## Cs3O5Re [No. 63]
r2SCAN shifted to the HSE06 gap results
refractive index along the a axis at 589 nm: 2.05
refractive index nb at 589 nm: 1.85
RI at 589 nm (along c): 1.88